Computed values

AgSbSe2 [P4/mmm] / DFT-PBE / mass density: 6.699 g/cm³ / avg. NN distance r_NN: 2.825 Å / a: 4.124 Å / unit-cell parameter c: 5.650 Å / ⟨d⟩ from the Sb site to its 6 NNs: 2.886 Å; vs measured: AgSbSe2 (halite, Fm-3m): density = 6.6 g/cm³